Simulation summary

Q: What does HSE06@PBE give for Al₂SeS (space group Pmn2₁) (ε_[001] = +0.5%, uniaxial)?
A: The calculated Eg^dir is 2.461 eV.